Simulation summary

We ran r²SCAN on an O atom (bonded to 1 In, 1 Ga and 1 Zn; to 2 In, 1 Ga and 1 Zn without the defect; 3.82 Å from the defect) at an O vacancy holding two H (charge 0; as two H on metals; the missing O was bonded to 1 In, 1 Ga and 1 Zn; nearest metals Ga at 1.8 Å, Zn at 2.2 Å, In at 2.3 Å, Zn at 2.8 Å and Ga at 3.6 Å) in amorphous InGaZnO4 (remark: not checked against measurements; a learned potential made the glass; includes a lasting rearrangement of the glass; with the core hole its sign may differ) and found that its initial-state O 1s binding-energy shift (relative to its element's mean in the defect-free film) is -0.36 eV and its initial-state O 1s binding-energy shift (relative to the same atom without the defect) is -0.27 eV.